Simulation summary

Rb<sub>3</sub>AmP<sub>2</sub>S<sub>8</sub> (P2<sub>1</sub>, #4)
functional: r2SCAN+rVV10
closest P–S contact distance: 2.01 Å
closest Am–S contact distance: 2.87 Å
closest Rb–S contact distance: 3.29 Å

YMgAu (P-62m, #189)
functional: DFT (r2SCAN)
closest Mg–Au contact distance: 2.77 Å
closest Y–Au contact distance: 3.07 Å

Mg<sub>8</sub>CoSn<sub>2</sub> (C2/m, #12)
functional: DFT (r2SCAN)
closest Mg–Co contact distance: 2.57 Å
closest Mg–Sn contact distance: 2.99 Å
minimum Mg–Mg interatomic distance: 3.01 Å

CrSnSe<sub>2</sub> (P2<sub>1</sub>/m, #11)
functional: r2SCAN+rVV10
closest Cr–Se contact distance: 2.48 Å
closest Sn–Se contact distance: 2.90 Å

V<sub>4</sub>GaSnN<sub>2</sub> (P-6m2, #187)
functional: DFT (r2SCAN)
closest V–N contact distance: 2.02 Å
closest V–Ga contact distance: 2.72 Å
closest V–Sn contact distance: 2.88 Å

Nb<sub>2</sub>VMn<sub>5</sub>B<sub>2</sub> (P4/mbm, #127)
functional: DFT (r2SCAN)
closest Mn–B contact distance: 2.16 Å
closest V–Mn contact distance: 2.51 Å
closest Nb–B contact distance: 2.53 Å

C<sub>12</sub>H<sub>24</sub>CuN<sub>10</sub>O<sub>8</sub> (P-1, #2)
functional: r2SCAN+rVV10
closest O–H contact distance: 0.98 Å
closest C–H contact distance: 1.08 Å
minimum N–N interatomic distance: 1.31 Å
closest C–N contact distance: 1.34 Å
minimum C–C interatomic distance: 1.38 Å
closest Cu–O contact distance: 1.95 Å

ZrWAl (Imma, #74)
functional: DFT (r2SCAN)
minimum W–W interatomic distance: 2.65 Å
minimum Al–Al interatomic distance: 2.67 Å
closest Zr–Al contact distance: 3.10 Å

BaSnS<sub>2</sub> (Pmc2<sub>1</sub>, #26)
functional: r2SCAN+rVV10
closest Sn–S contact distance: 2.47 Å
closest Ba–S contact distance: 3.14 Å

GaZr<sub>4</sub>S<sub>8</sub> (R-3m, #166)
functional: r2SCAN+rVV10
closest Zr–S contact distance: 2.56 Å
closest Ga–S contact distance: 2.72 Å

NiPtCuGa (F-43m)
functional: DFT (r2SCAN)
closest Ni–Cu contact distance: 2.55 Å
closest Pt–Cu contact distance: 2.55 Å
closest Pt–Ga contact distance: 2.55 Å

TaVRhIr (I-4m2)
functional: DFT (r2SCAN)
closest Ta–Ir contact distance: 2.73 Å
closest Ta–Rh contact distance: 2.73 Å
closest V–Rh contact distance: 2.73 Å